PbCdTe2 (R-3m), neutral Cd-on-Te antisite, 28-atom cell
functional: DFT-LDA
average nearest-neighbor outward relaxation at the defect site: -0.007 angstrom
maximum host-atom displacement: 0.122 angstrom

Ga5Al3As8 (P1), neutral As(Al) defect (site 1 of 3), cell size N_atoms = 32
functional: GGA-PBE
average nearest-neighbor outward relaxation at the defect site: 0.134 angstrom
maximum host-atom displacement: 0.161 angstrom

Al6GaYIn4N12 (P1), neutral Ga(In) defect (site 1 of 4), cell size N_atoms = 24
functional: GGA-PBEsol
average nearest-neighbor outward relaxation at the defect site: -0.147 angstrom
maximum host-atom displacement: 0.156 angstrom

aluminium orthophosphate (I-4), neutral V(P) defect, biaxial ε_∥ = -1.5% on (001), 48 atoms/cell
functional: GGA-PBEsol
average nearest-neighbor outward relaxation at the defect site: -0.216 angstrom
maximum host-atom displacement: 0.740 angstrom

cadmium hafnate (R32), neutral V(O) defect (2-fold site), cell size N_atoms = 30
functional: GGA-PBE
average nearest-neighbor outward relaxation at the defect site: 0.277 angstrom
maximum host-atom displacement: 0.617 angstrom

Au5Ga (R32), neutral Ga vacancy, 24-atom cell
functional: GGA-PBEsol
average nearest-neighbor outward relaxation at the defect site: -0.026 angstrom
maximum host-atom displacement: 0.034 angstrom

Al2BaB2O7 (R32), neutral V(Ba) defect, cell size N_atoms = 48
functional: GGA-PBEsol
average nearest-neighbor outward relaxation at the defect site: 0.123 angstrom
maximum host-atom displacement: 0.133 angstrom

Al2Ta3Ti3C4 (P-3m1), neutral V(Ti) defect (3-fold site), cell size N_atoms = 48
functional: GGA-PBEsol
average nearest-neighbor outward relaxation at the defect site: 0.031 angstrom
maximum host-atom displacement: 0.056 angstrom

Mg4SeTe3 (P3m1), neutral V(Mg) defect (site 3 of 4), (0001) biaxial strain ε = -1% (indexed on the ordered crystal's axes), 32 atoms per cell
functional: DFT-LDA
average nearest-neighbor outward relaxation at the defect site: -0.108 angstrom
maximum host-atom displacement: 0.487 angstrom

BiSbSeTe2 (P1), neutral Sb-on-Bi antisite (next to 4 Se and 2 Te), 30-atom cell
functional: GGA-PBEsol
average nearest-neighbor outward relaxation at the defect site: -0.055 angstrom
maximum host-atom displacement: 0.095 angstrom

WMoSe4 (P-6m2), neutral V(Se) defect (next to 3 Mo), cell size N_atoms = 24
functional: PBE+D3(BJ)
average nearest-neighbor outward relaxation at the defect site: -0.046 angstrom
maximum host-atom displacement: 0.056 angstrom

ZnCdSeTe (R3m), neutral Cd(Zn) defect, cell size N_atoms = 28
functional: GGA-PBE
average nearest-neighbor outward relaxation at the defect site: 0.150 angstrom
maximum host-atom displacement: 0.150 angstrom

GaAlAs2 (Cm), neutral As vacancy (site 1 of 4), under -0.8% of biaxial strain in the (100) plane ({0001} on the underlying hexagonal axes), 32-atom cell
functional: GGA-PBEsol
average nearest-neighbor outward relaxation at the defect site: -0.179 angstrom
maximum host-atom displacement: 0.548 angstrom

HfTi5N6 (P2/m), neutral Ti vacancy (site 3 of 3), 24-atom cell
functional: r²SCAN
average nearest-neighbor outward relaxation at the defect site: 0.093 angstrom
maximum host-atom displacement: 0.116 angstrom

GeSi2N4 (Imma), neutral V(N) defect (next to 1 Ge and 3 Si), cell size N_atoms = 28
functional: GGA-PBEsol
average nearest-neighbor outward relaxation at the defect site: 0.017 angstrom
maximum host-atom displacement: 0.124 angstrom

W4SSe7 (P3m1), neutral Se(W) defect (site 1 of 4), cell size N_atoms = 36
functional: PBE+D3(BJ)
average nearest-neighbor outward relaxation at the defect site: 0.126 angstrom
maximum host-atom displacement: 0.202 angstrom

ScSb3Se2Te4 (Cm), neutral Sb(Te) defect (site 4 of 4), cell size N_atoms = 30
functional: PBE+D3(BJ)
average nearest-neighbor outward relaxation at the defect site: -0.057 angstrom
maximum host-atom displacement: 0.134 angstrom

rutile hafnium(IV) oxide, neutral V(O) defect, cell size N_atoms = 24
functional: GGA-PBEsol
average nearest-neighbor outward relaxation at the defect site: -0.015 angstrom
maximum host-atom displacement: 0.049 angstrom

LiAlS2 (P3m1), neutral Al-on-S antisite (next to 3 Al and 1 Li), 36-atom cell
functional: GGA-PBE
average nearest-neighbor outward relaxation at the defect site: 0.277 angstrom
maximum host-atom displacement: 0.758 angstrom

Ga3InTe2S2 (P3m1), neutral Ga(Te) defect (site 2 of 2), cell size N_atoms = 32
functional: PBE+D3(BJ)
average nearest-neighbor outward relaxation at the defect site: 0.086 angstrom
maximum host-atom displacement: 0.111 angstrom

Al6PAs2Sb3 (P3m1), neutral V(Sb) defect (site 2 of 3), cell size N_atoms = 48
functional: GGA-PBEsol
average nearest-neighbor outward relaxation at the defect site: -0.337 angstrom
maximum host-atom displacement: 0.461 angstrom

Ge5Si (Cm), neutral V(Ge) defect (next to 2 Ge and 2 Si), cell size N_atoms = 30
functional: GGA-PBEsol
average nearest-neighbor outward relaxation at the defect site: -0.380 angstrom
maximum host-atom displacement: 0.443 angstrom

C15 V2Zr (Fd-3m), neutral vanadium antisite on the zirconium site, cell size N_atoms = 24
functional: r²SCAN
average nearest-neighbor outward relaxation at the defect site: -0.087 angstrom
maximum host-atom displacement: 0.115 angstrom

PtSn2S4Se2 (P-3m1), neutral V(S) defect (next to 3 Pt), cell size N_atoms = 36
functional: rev-vdW-DF2
average nearest-neighbor outward relaxation at the defect site: 0.068 angstrom
maximum host-atom displacement: 0.114 angstrom